Simulation summary

Task: estimate the HSE06 on r²SCAN geometries result for a Zn atom (bonded to 4 O at 1.89 to 2.00 Å) in amorphous 1:1:2 indium-gallium-zinc oxide (no defects, quench #8) (remark: such values missed their lab check; a learned potential made the glass).
Answer: quadrupole coupling C_Q of ⁶⁷Zn -18.7 MHz

Task: estimate the r²SCAN-D4/SMD//B3LYP-D4 result for the aqueous cleavage of the Si-Si bond of SiH2-Si on an edge of a ten-atom cage cut from silicon and capped with H, as on a (100) face (a cluster model of silicon) by HF2⁻ with NH4⁺ (3 further explicit waters, etchant at 1 mol/L, its parts already together, associative path) (remark: this method missed its lab check; no saddle was found, so a constrained structure stands in for it).
Answer: Gibbs energy of the second transition state relative to the separated reactants (Si-Si breaks, 25 °C) 108.0 kJ/mol